DFT results

Calculations on strontium yttrium indium selenide (Sr$_2$YInSe$_5$) (Cmc2$_1$) with r2SCAN yield a hole mass (harmonic mean over directions) of 0.611 m_e. Calculations on Sb2STe2 (Cm) with revTPSS (remark: doubtful: the gap is so narrow that the bands may be inverted) yield a hole mass (harmonic mean over directions) of 0.255 m_e. Calculations on ordered AlP$_{0.75}$As$_{0.25}$ (R3m) (+0.5% [11$\bar{2}$0] uniaxial strain) with WC yield a hole mass (harmonic mean over directions) of 0.393 m_e. With PBE, we obtain for lithium silver fluoride (Li$_4$AgF$_5$) (C2/m) (-1.5% biaxial strain parallel to (001)) (remark: doubtful) a hole mass (harmonic mean over directions) of 8.236 m_e. With LAK, we obtain for Pb3SnTi2O9 (Cmmm) (remark: doubtful) a hole mass (harmonic mean over directions) of 0.579 m_e. Calculations on NbSbO$_5$ (Cc) with PBE (remark: doubtful) yield a hole mass (harmonic mean over directions) of 3.479 m_e. With r2SCAN, we obtain for ordered Mg$_{0.75}$Cd$_{0.25}$O (Pm$\bar{3}$m) (-0.5% biaxial strain parallel to (111)) (remark: doubtful) a hole mass (harmonic mean over directions) of 0.728 m_e. With r2SCAN, we obtain for lanarkite (Pb$_2$SO$_5$) (remark: doubtful) a hole mass (harmonic mean over directions) of 1.815 m_e.